Computed values

Q: What does r2SCAN+rVV10 give for CoCp(CO)2 adsorbed on β-Si3N4(0001) with 6.0 F and 6.0 NH per nm² (adsorbed without dissociation, 0.67/nm²)?
A: The Q_Bader(adsorbate), net is 0.03 e and the vacuum-level change caused by the adsorbate is -0.37 eV.

Q: What does r²SCAN give for O_i defect in an MIM stack, Pt(111)/a-ZrO2/Pt(111) (at interface 2, 0.9 Å away from the last atomic plane of the electrode, 9.9×10¹³ cm⁻²) (remark: one site in one model; not checked against measurements)?
A: The formation energy with the electron reservoir at the electrode Fermi level and O2 molecules as the atomic reservoir is -1.29 eV.